Simulation summary

LDA gives Ca and Ge co-doped wurtzite GaN (12.5% and 12.5% of cation sites, respectively) (zero stress, one Ga36Ca6Ge6N48 special quasirandom structure (SQS), single-domain) (remark: not checked against measurements) an elastic constant C11 of 295 GPa, an elastic constant C12 of 130 GPa, an elastic constant C13 of 104 GPa, an elastic constant C33 of 311 GPa and an elastic constant C44 of 77 GPa.